{"formula": "bismuth telluride", "sg": "R-3m", "case": "(0001) plane strained biaxially by +2%, remaining dimensions unchanged", "xc": "PBE+D3(BJ)", "mean nearest-neighbor separation [Å]": 3.125, "shortest Te–neighbor distance in the first coordination shell [Å]": 3.090, "distance from tellurium to the furthest atom in its first coordination sphere [Å]": 3.267}
{"formula": "Ti4TaC5", "sg": "I4/mmm", "case": "at the lattice parameters of Zr4TaC5", "xc": "PBEsol", "mean nearest-neighbor separation [Å]": 2.267, "Ti-site bond length averaged over the 6 nearest neighbours [Å]": 2.310}
{"formula": "HfSnS2Se2", "case": "2D sheet, +1.6% in-plane biaxial strain", "xc": "PBEsol", "mean nearest-neighbor separation [Å]": 2.608, "thickness d from the bottommost to the topmost atom [Å]": 3.171, "shortest Hf–neighbor distance in the first coordination shell [Å]": 2.546, "distance from hafnium to the furthest atom in its first coordination sphere [Å]": 2.728}
{"formula": "GeBi3SbTe7", "sg": "P3m1", "case": "+2.4% uniaxial strain along [11-20], other dimensions held", "xc": "rev-vdW-DF2", "mean nearest-neighbor separation [Å]": 3.071, "shortest Bi–neighbor distance in the first coordination shell [Å]": 3.077, "distance from bismuth to the furthest atom in its first coordination sphere [Å]": 3.297}
{"formula": "BST50", "sg": "P4/mmm", "case": "at the lattice parameters of BaSrHf2O6", "xc": "r2SCAN", "mean nearest-neighbor separation [Å]": 2.223, "Ti-site bond length averaged over the 6 nearest neighbours [Å]": 2.067}
{"formula": "Sc3Ga2N5", "sg": "I4/mmm", "case": "at the lattice parameters of Sc3Al2N5", "xc": "PBEsol", "mean nearest-neighbor separation [Å]": 2.133, "Ga-site bond length averaged over the 6 nearest neighbours [Å]": 2.163}
{"formula": "HfGe3O8", "sg": "Cm", "xc": "PBEsol", "remark": "doubtful", "mean nearest-neighbor separation [Å]": 1.846, "a [Å]": 12.16}
{"formula": "Ca2Cd2SbAsI2", "sg": "Fmm2", "case": "shear strain of +3.6% between the [001] and [100] directions", "xc": "PBE", "mean nearest-neighbor separation [Å]": 2.797, "shortest As–neighbor distance in the first coordination shell [Å]": 2.567, "distance from arsenic to the furthest atom in its first coordination sphere [Å]": 2.863}
{"formula": "HfZrTi2O8", "sg": "I-4m2", "case": "on the lattice of HfZrSi2O8", "xc": "PBEsol", "mean nearest-neighbor separation [Å]": 1.787, "Ti-site bond length averaged over the 4 nearest neighbours [Å]": 1.738}
{"formula": "In3P2Sb", "sg": "I-4m2", "case": "at the lattice parameters of In3As2Sb", "xc": "PBEsol", "mean nearest-neighbor separation [Å]": 2.672, "P-site bond length averaged over the 4 nearest neighbours [Å]": 2.641}
{"formula": "Sb4Se3Te3", "sg": "C2/m", "case": "shear strain of +1.5% between the [010] and [100] directions", "xc": "rev-vdW-DF2", "mean nearest-neighbor separation [Å]": 2.912, "shortest Sb–neighbor distance in the first coordination shell [Å]": 2.820, "distance from antimony to the furthest atom in its first coordination sphere [Å]": 3.162}
{"formula": "K3BaSe2I", "sg": "P4/mmm", "case": "at the lattice parameters of K3BaSe2Br", "xc": "PBEsol", "mean nearest-neighbor separation [Å]": 3.230, "I-site bond length averaged over the 6 nearest neighbours [Å]": 3.249}
{"formula": "Hf3WTi2N6", "sg": "C2/m", "case": "at the lattice parameters of Hf3ZrTi2N6", "xc": "r2SCAN", "mean nearest-neighbor separation [Å]": 2.185, "W-site bond length averaged over the 6 nearest neighbours [Å]": 2.268}
{"formula": "CdAl2GeO6", "sg": "R3", "case": "+1.5% shear strain between [1-100] and [11-20]", "xc": "PBE", "mean nearest-neighbor separation [Å]": 1.918, "shortest Ge–neighbor distance in the first coordination shell [Å]": 1.896, "distance from germanium to the furthest atom in its first coordination sphere [Å]": 2.031}
{"formula": "Hf2Pt3Se10", "sg": "P-3m1", "case": "at the lattice parameters of Ti2Pt3Se10", "xc": "PBE+D3(BJ)", "mean nearest-neighbor separation [Å]": 2.559, "Hf-site bond length averaged over the 6 nearest neighbours [Å]": 2.654}
{"formula": "ZrPdGe2Si2", "sg": "C2", "case": "at the lattice parameters of ZrNiGe2Si2", "xc": "PBEsol", "mean nearest-neighbor separation [Å]": 2.628, "Pd-site bond length averaged over the 10 nearest neighbours [Å]": 2.762}